Calculated properties

r²SCAN gives a neutral Co vacancy in CoYSb$_2$ (P4/nmm) (32-atom supercell, elemental reference states) (remark: doubtful) a formation energy of -0.27 eV.

optB88-vdW gives the neutral Cu interstitial in La$_2$PoH$_4$ (R-3m) (49-atom supercell, elemental reference states) (remark: doubtful: it includes the strain energy of another functional's geometry) a formation energy of 1.55 eV.

GGA-PBEsol predicts that a neutral Ca vacancy in Ba3CaMg2 (P4/mmm) (24-atom cell, from the pure elements) has a formation energy of 0.87 eV.

GGA-PBEsol gives a neutral La vacancy in Pt$_2$Ir$_2$La$_2$P$_3$ (I-4m2) (36-atom supercell, elemental reference states) (remark: doubtful: it relaxed to a cell whose proportions differ from the given one's by over 8%) a formation energy of 4.64 eV.

r²SCAN predicts that a neutral Pt-on-Te antisite defect in Pt$_2$S$_2$SeTe (P2/m) (24-atom supercell, elemental reference states) (remark: doubtful: it includes the strain energy of another functional's geometry) has a formation energy of 0.64 eV.

r2SCAN+rVV10+SOC gives a neutral Al-on-Ti antisite defect (next to 3 Al, 3 Ni, 5 Ru and 3 Ti) in AlNiRu$_2$Ti$_2$ (P3m1) (36-atom supercell, elemental reference states) (remark: doubtful: it includes the strain energy of another functional's geometry) a formation energy of -0.38 eV.

mBEEF gives a neutral Br vacancy (site 2 of 2) in Sn$_2$LiNaBr$_6$ (R3) (30-atom supercell, elemental reference states) (remark: doubtful: it includes the strain energy of another functional's geometry) a formation energy of 2.79 eV.

vdW-DF2 predicts that a neutral C vacancy in SnTi$_4$C$_2$Se (P-6m2) (32-atom supercell, elemental reference states) (remark: doubtful: it includes the strain energy of another functional's geometry) has a formation energy of 3.04 eV.

GGA-PBEsol predicts that the neutral O interstitial in Mo$_6$WTa$_5$ (Immm) (24-atom supercell, elemental reference states) has a formation energy of -1.08 eV.

HSE06 gives a neutral vanadium-on-Nb antisite defect (site 1 of 2) in V$_3$Nb$_2$TiN$_6$ (P1) (36-atom supercell, elemental reference states) (remark: doubtful: it includes the strain energy of another functional's geometry) a formation energy of 0.23 eV.

r²SCAN gives a neutral Pd vacancy in Pd$_3$Ca$_2$Si (R-3m) (24-atom supercell, elemental reference states) a formation energy of 1.99 eV.

r2SCAN+SOC predicts that a neutral Al vacancy (next to 2 As and 2 Sb) in Al$_3$Ga$_3$As$_2$Sb$_4$ (Pmm2) (24-atom supercell, elemental reference states) (remark: doubtful: it includes the strain energy of another functional's geometry) has a formation energy of 2.90 eV.